- CaLaAg4 (F-43m): r²SCAN nearest neighbours (Ag–Ag) 2.86 Å, nearest neighbours (Ca–Ag) 3.38 Å, nearest neighbours (La–Ag) 3.39 Å
- PdTa₂Te₅ (Cmcm): r²SCAN+rVV10 nearest neighbours (Pd–Te) 2.65 Å, nearest neighbours (Ta–Te) 2.76 Å
- AsCaPd (P6₃/mmc): r²SCAN nearest neighbours (Pd–As) 2.44 Å, nearest neighbours (Ca–Pd) 3.20 Å
- C₁₁H₁₄Cl₃NO₃ (P2₁): r²SCAN+rVV10 nearest neighbours (H–O) 0.98 Å, nearest neighbours (H–N) 1.03 Å, nearest neighbours (C–H) 1.08 Å, nearest neighbours (C–O) 1.25 Å, nearest neighbours (C–C) 1.39 Å, nearest neighbours (C–Cl) 1.77 Å
- C14 Os₂Yb: r²SCAN nearest neighbours (Os–Os) 2.54 Å, nearest neighbours (Yb–Os) 3.08 Å
- EuBi2 (I41/amd): r²SCAN+rVV10 nearest neighbours (Bi–Bi) 3.19 Å, nearest neighbours (Eu–Bi) 3.38 Å
- Tl3CuCd2F9 (C2/m): r²SCAN+U nearest neighbours (Cu–F) 1.90 Å, nearest neighbours (Cd–F) 2.20 Å, nearest neighbours (Tl–F) 2.91 Å
- AsTe (P1̄): r²SCAN+rVV10 nearest neighbours (As–As) 2.48 Å, nearest neighbours (As–Te) 2.64 Å
- Pd₂Pt₃W (Cmmm): r²SCAN nearest neighbours (Pd–Pt) 2.71 Å, nearest neighbours (W–Pd) 2.71 Å, nearest neighbours (Pt–Pt) 2.74 Å
- Al₂Hf₃Nb₃ (Pmmm): r²SCAN nearest neighbours (Nb–Nb) 2.83 Å, nearest neighbours (Hf–Al) 2.85 Å, nearest neighbours (Hf–Nb) 2.90 Å
- Ni₂Sc₂Zn (Immm): r²SCAN nearest neighbours (Ni–Ni) 2.35 Å, nearest neighbours (Ni–Zn) 2.47 Å, nearest neighbours (Sc–Ni) 2.61 Å
- Ba2NbVS6 (C2/m): r²SCAN nearest neighbours (V–S) 2.39 Å, nearest neighbours (Nb–S) 2.43 Å, nearest neighbours (Ba–S) 3.17 Å
- BaSrAg (I4mm): r²SCAN nearest neighbours (Sr–Ag) 3.38 Å, nearest neighbours (Ba–Ag) 3.52 Å
- CuLaRhSn₂ (P4/nmm): r²SCAN nearest neighbours (Cu–Sn) 2.55 Å, nearest neighbours (Rh–Sn) 2.64 Å, nearest neighbours (La–Sn) 3.38 Å
- Cu₃Mo₂O₉ (Pnma): r²SCAN nearest neighbours (Mo–O) 1.71 Å, nearest neighbours (Cu–O) 1.86 Å
- Cu₆SiZn (P6̄m2): r²SCAN nearest neighbours (Cu–Cu) 2.53 Å, nearest neighbours (Cu–Si) 2.54 Å, nearest neighbours (Cu–Zn) 2.55 Å
- CaPaS₆Ta (P3̄1c): r²SCAN+rVV10 nearest neighbours (Ta–S) 2.44 Å, nearest neighbours (Pa–S) 2.63 Å, nearest neighbours (Ca–S) 2.84 Å
- As₆Ba₃HfTh₂ (C2/m): r²SCAN+rVV10 nearest neighbours (Hf–As) 2.82 Å, nearest neighbours (Th–As) 2.98 Å, nearest neighbours (Ba–As) 3.26 Å
- AlBaMg₂Pt (P4/mmm): r²SCAN nearest neighbours (Pt–Al) 2.43 Å, nearest neighbours (Mg–Pt) 2.57 Å, nearest neighbours (Ba–Mg) 3.53 Å
- potassium tetrachloroplatinate (K₂PtCl₄) (P4/mmm): r²SCAN+rVV10 nearest neighbours (Pt–Cl) 2.31 Å, nearest neighbours (K–Cl) 3.19 Å
- Mg₅Pd₆Ti (Cmmm): r²SCAN nearest neighbours (Mg–Pd) 2.68 Å, nearest neighbours (Ti–Pd) 2.68 Å
- zirconium phosphate sulfate (Zr₂(PO₄)₂(SO₄)) (Cc): r²SCAN nearest neighbours (S–O) 1.46 Å, nearest neighbours (P–O) 1.52 Å, nearest neighbours (Zr–O) 2.00 Å
- La₃Ru₃Zn₈ (Immm): r²SCAN nearest neighbours (Ru–Zn) 2.52 Å, nearest neighbours (La–Ru) 2.93 Å, nearest neighbours (La–Zn) 3.08 Å
- HNi₂ (P3̄m1): r²SCAN nearest neighbours (Ni–H) 1.82 Å